First-principles data

- Al2B2N3As in Cm: DFT-HSE06 density of states within about 0.2 eV of the Fermi level 0.086 states/eV per atom
- MnCoZn2 in P4mm: DFT-r2SCAN density of states within about 0.4 eV of the Fermi level 0.505 states/eV per atom, spin polarisation near the Fermi level -22.84 %, largest spin moment on one atom 3.823 μB
- MgRuCo2C in P4/mmm: DFT-PBEsol magnetic moment 0.36 μB per atom
- Ga2SbAs in Cm: HISS calculated band gap 0.75 eV; vs measured: GaAs0.5Sb0.5 (alloy, F-43m): band gap 0.81 eV
- MgRuNiAl(110) surface in F-43m, 12.6 Å film: DFT-HSE06 (remark: doubtful) density of states within about 0.2 eV of the Fermi level 0.373 states/eV per atom
- Si2CN4 in Pc, vanadium at the Si position, 1 in 8: DFT-r2SCAN substitution energy 1.52 eV
- Zr4O in R-3, C at the O position (site 1 of 2), 1 in 6: DFT-HSE06 density of states within about 0.4 eV of the Fermi level 0.428 states/eV per atom
- BaIrGa2(11-20) surface in R-3m, 4.3 Å film: vdW-DF3-opt1 work function 2.82 eV